First-principles data

r²SCAN+SOC run on InAg (P-3m1), under biaxial strain of +1% in the (0001) plane (remark: doubtful: the k-mesh, or the interpolation on it, may be too coarse) finished: density of states within about 0.2 eV of the Fermi energy = 0.353 states/eV per atom, mean Fermi velocity ⟨vF⟩ = 9.733 10⁵ m/s
PBE+D3(BJ) run on HfSn3S2Se6 (P3m1), +1.6% biaxial strain in the (0001) plane finished: energy relative to the unstrained structure = 4.932 meV per atom, mean in-plane stress σ∥ (positive = tensile) = 1.965 GPa
DFT (PBE) run on Mg7MnAs4 (P-42m) finished: lattice constant a = 6.225 angstrom, cell length c = 7.176 angstrom, ρ_calc = 3.134 g cm⁻³, mean NN distance = 2.646 angstrom, minimum first-shell coordination distance d_min of Mn = 2.488 angstrom, longest Mn bond length in the first coordination shell = 2.488 angstrom
DFT (PBE) run on AlTaO4 (aluminum tantalate) (P-4m2) (remark: without LO-TO splitting) finished: highest optical phonon frequency at Γ = 747 cm^-1
HSE06@PBE run on Al3B5N8 (Cm), ε_[100] = +2%, uniaxial finished: calculated energy band gap = 4.73 eV
GW (G₀W₀@PBEsol) run on CsKHfF6 (P3m1) finished: calculated smallest direct gap = 10.70 eV
PET-OMat-S (machine-learned potential) run on Mn2SeTe (P-6m2) finished: E_form = -0.22 eV per atom
r2SCAN meta-GGA run on rock-salt cesium bromide (remark: doubtful) finished: directionally averaged hole effective mass (harmonic mean) = 1.650 m_e